{"formula": "La3Sc3As2S", "sg": "Cm", "xc": "GGA-PBEsol", "V/N [Å³/atom]": 24.6}
{"formula": "lanthanum palladium arsenide (LaPdAs)", "sg": "P63/mmc", "xc": "r²SCAN", "V/N [Å³/atom]": 22.4}
{"formula": "orthorhombic antiperovskite Ba3SiO", "xc": "r²SCAN", "V/N [Å³/atom]": 30.9}
{"formula": "Rb-K-Mg-Bi compound RbKMg2Bi2", "sg": "P4mm", "xc": "r²SCAN", "V/N [Å³/atom]": 34.9}
{"formula": "barium vanadium oxide (BaVO3)", "sg": "R-3m", "xc": "GGA-PBEsol", "remark": "doubtful", "V/N [Å³/atom]": 11.9}
{"formula": "Ca3PdAl3Ge2", "sg": "P-62m", "xc": "GGA-PBEsol", "V/N [Å³/atom]": 20.0}
{"formula": "Nb-Ag compound NbAg2", "sg": "P6/mmm", "xc": "r²SCAN", "V/N [Å³/atom]": 17.1}
{"formula": "Y-Cu-Zn compound YCuZn", "sg": "P-62m", "xc": "r²SCAN", "V/N [Å³/atom]": 18.5}
{"formula": "manganese iron boride (MnFeB8)", "sg": "P2/m", "xc": "HISS", "V/N [Å³/atom]": 7.0}
{"formula": "cobalt aluminum germanide (Co2AlGe2)", "sg": "P-3m1", "xc": "PET-OMat-S (machine-learned potential)", "V/N [Å³/atom]": 13.7}
{"formula": "Ru-Ni-Ga compound RuNi2Ga3", "sg": "P4/mmm", "xc": "MACE-MPA-0 (machine-learned potential)", "V/N [Å³/atom]": 13.0}
{"formula": "Cd5STeSe3", "sg": "Pm", "xc": "PET-OMat-S (machine-learned potential)", "V/N [Å³/atom]": 30.3}